{"compound": "Ga₃In₅", "space_group": "Cmmm", "method": "r²SCAN", "interband ε2 (3 eV)": 4.6, "interband ε2 (5 eV)": 0.90}
{"compound": "Cu₂Y₃B₂N₃", "space_group": "I4/mmm", "method": "r²SCAN", "interband ε2 (0.5 eV)": 22, "interband ε2 (0.75 eV)": 7.6, "interband ε2 (1 eV)": 4.4, "interband ε2 (1.25 eV)": 3.7, "interband ε2 (1.5 eV)": 3.1, "interband ε2 (2 eV)": 3.3}
{"compound": "Hf₄C₂BiTe", "space_group": "P6̄m2", "method": "r²SCAN", "interband ε2 (0.5 eV)": 37, "interband ε2 (0.75 eV)": 44, "interband ε2 (1 eV)": 30, "interband ε2 (1.25 eV)": 25, "interband ε2 (1.5 eV)": 22, "interband ε2 (2 eV)": 16}
{"compound": "Ca₂C₂I", "space_group": "P1̄", "method": "r²SCAN", "interband ε2 (0.5 eV)": 14, "interband ε2 (0.75 eV)": 5.8, "interband ε2 (1 eV)": 3.8, "interband ε2 (1.25 eV)": 4.9, "interband ε2 (1.5 eV)": 3.2, "interband ε2 (2 eV)": 1.1}
{"compound": "Co₇V", "space_group": "P6̄m2", "method": "r²SCAN", "interband ε2 (0.5 eV)": 67, "interband ε2 (0.75 eV)": 52, "interband ε2 (1 eV)": 43, "interband ε2 (1.25 eV)": 43, "interband ε2 (1.5 eV)": 54, "interband ε2 (2 eV)": 39}
{"compound": "AlGaIrRu", "space_group": "Pmmm", "method": "r²SCAN", "interband ε2 (3 eV)": 12, "interband ε2 (5 eV)": 7.2}
{"compound": "Sc₄Y₅", "space_group": "I4/mmm", "method": "r²SCAN", "interband ε2 (3 eV)": 8.7, "interband ε2 (5 eV)": 3.9}
{"compound": "Zr₅BN₄", "space_group": "I4/m", "method": "r²SCAN", "interband ε2 (3 eV)": 5.9, "interband ε2 (5 eV)": 9.4}
{"compound": "NiSi2", "space_group": "Fm-3m", "method": "r²SCAN", "interband ε2 (3 eV)": 30, "interband ε2 (5 eV)": 13}
{"compound": "In₃AgBa", "space_group": "Cmcm", "method": "r²SCAN", "interband ε2 (3 eV)": 12, "interband ε2 (5 eV)": 3.8}
{"compound": "AuCaGe", "space_group": "Pnma", "method": "r²SCAN", "interband ε2 (0.5 eV)": 17, "interband ε2 (0.75 eV)": 21, "interband ε2 (1 eV)": 23, "interband ε2 (1.25 eV)": 26, "interband ε2 (1.5 eV)": 17, "interband ε2 (2 eV)": 14}
{"compound": "GaTi4N3", "space_group": "P63/mmc", "method": "r²SCAN", "interband ε2 (0.5 eV)": 62, "interband ε2 (0.75 eV)": 74, "interband ε2 (1 eV)": 54, "interband ε2 (1.25 eV)": 34, "interband ε2 (1.5 eV)": 39, "interband ε2 (2 eV)": 27}